Simulation summary

AgCd4P3 in P4/mmm / r2SCAN meta-GGA / total magnetic moment per atom: 0.00 μ_B/atom